Simulation summary

Within DFT-HSE06, an O vacancy near the monoclinic-HfO2(001)/amorphous-SiO2 interface (depth 1.5 Å into m-HfO2 measured from interface 1, 3 Hf neighbours) (remark: one site in one model; shallow levels aren't counted) is found to have a lowest-energy charge state with the Fermi level at the valence-band maximum of monoclinic HfO2 of 2 e and a stable charge with the Fermi level at the CBM of monoclinic HfO2 of -1 e.